Computed values

tetragonal Ba2TiTaO6 (P4/mmm), (110) in-plane biaxial strain of -2% by DFT (PBE) => electronic density of states near the Fermi level (within about 0.2 eV) 0.243 states/eV per atom, E_strain 11.96 meV atom⁻¹, mean in-plane stress σ_∥ (positive = tensile) -7.279 GPa
monoclinic Zr2TiSSe5 (Cm), [010] axis strained uniaxially by +2% by DFT-LDA => electronic density of states near the Fermi level (within about 0.2 eV) 0.114 states/eV per atom
rhombohedral Hf2CoNiSi2 (R3m), [0001] axis strained uniaxially by +0.5% by revTPSS => electronic density of states near the Fermi level (within about 0.2 eV) 1.045 states/eV per atom, spin polarization near the Fermi level -35.66 %, largest atomic spin magnetic moment 0.472 Bohr magnetons
rhombohedral MoCoNiSi3 (R3m), (0001) in-plane biaxial strain of +0.8% by DFT (PBE) => electronic density of states near the Fermi level (within about 0.2 eV) 0.697 states/eV per atom
HfN (P-6m2) by DFT (PBEsol) => electronic density of states near the Fermi level (within about 0.2 eV) 0.746 states/eV per atom, energy relative to the P63/mmc phase 376.4 meV atom⁻¹
monoclinic Zn3CdO4 (Cm), with the lattice vectors of Zn3GeO4 by rev-vdW-DF2 => electronic density of states near the Fermi level (within about 0.2 eV) 0.103 states/eV per atom
tetragonal FePt2Ni3 (P4/mmm), under biaxial strain of +2% in the (001) plane, other dimensions fixed by DFT (PBEsol) => electronic density of states near the Fermi level (within about 0.2 eV) 1.337 states/eV per atom, spin polarization near the Fermi level -58.94 %, largest atomic spin magnetic moment 2.813 Bohr magnetons, E_strain 14.95 meV atom⁻¹, mean in-plane stress σ_∥ (positive = tensile) 9.411 GPa
rock-salt gallium(III) arsenide (Fm-3m) by DFT (r2SCAN) => electronic density of states near the Fermi level (within about 0.2 eV) 0.529 states/eV per atom, mean Fermi velocity ⟨v_F⟩ 9.379 10⁵ m/s, total energy per atom referenced to the zinc-blende (B3) structure 418.6 meV atom⁻¹